CaGe₂P₂ (R3̄m, No. 166), -0.8% biaxial strain in the (0001) plane
functional: r2SCAN
calculated band gap: 0.00 eV

Hg₂MgZn₃S₆ (Pm, No. 6)
functional: HSE06
calculated band gap: 1.87 eV